Calculated properties

We ran binary-encounter-Bethe (BEB) theory on G0W0 levels//ωB97X-D3(BJ) on gaseous SnCl(OH)2 (name: chlorodihydroxotin) (remark: not checked against measurements) and found that its total electron-impact ionization cross section at 70 eV is 11.1 Å², its total electron-impact ionization cross section at 100 eV is 10.8 Å², its total electron-impact ionization cross section at 200 eV is 8.67 Å², its total electron-impact ionization cross section at 500 eV is 5.12 Å² and its total electron-impact ionization cross section at 1000 eV is 3.11 Å².